Calculated properties

cubic AlIrHfCa in F-43m; PET-MAD-S 1.6 (machine-learned potential) (remark: without LO-TO splitting); maximum zone-center phonon frequency (no LO-TO splitting): 313 cm^-1